Calculated properties

With PBEsol, we obtain for BaLuO<sub>8</sub>P<sub>2</sub> (space group P-3m1) (external pressure of 8 GPa) a density of states within about 0.4 eV of the Fermi level of 0.711 states/eV per atom.

With r2SCAN, we obtain for CoFeNi<sub>5</sub> (space group R3m) a lattice constant a of 2.468 Å, a lattice constant c of 42.65 Å, a density of 9.040 g/cm³ and a mean distance to the nearest neighbour of 2.467 Å.

With PBEsol, we obtain for Fe<sub>5</sub>Ta<sub>3</sub> (space group Cmmm) a reflectance at 589 nm of 59.99 %, a refractive index at 589 nm of 4.650, an extinction coefficient at 589 nm of 3.816, a refractive index at 193 nm of 1.202 and an extinction coefficient at 193 nm of 2.837.

Calculations on Ga<sub>2</sub>MgS<sub>2</sub>Se<sub>2</sub> (space group C2) with MACE-MPA-0+D3(BJ) (machine-learned potential) (remark: without LO-TO splitting) yield a top optical phonon of 346 cm⁻¹.

Calculations on Cr<sub>3</sub>Fe<sub>5</sub> (space group Cmmm) with PBEsol (remark: doubtful) yield an energy of formation of 0.06 eV per atom.

Calculations on RbKPb2Bi2 (space group P3m1) with PET-MAD-S 1.6 (machine-learned potential) yield a lowest optical phonon at the zone centre (negative if imaginary) of 26.40 cm⁻¹.

With r2SCAN-L, we obtain for Au<sub>6</sub>CrHf (space group P4/mmm) (remark: not the ground state) a volume of 18.2 Å³ per atom.

With WC, we obtain for FeIr<sub>2</sub>Zn (space group P4/mmm) (ε<sub>biax</sub> = +2% in the (001) plane) a density of states within about 0.4 eV of the Fermi level of 0.831 states/eV per atom and a largest spin moment on one atom of 2.525 μB.